Simulation summary

## Ag2CdPbS2Se2 (Fmm2)
LDA results
density of states within about 0.2 eV of the Fermi level: 0.183 states/eV per atom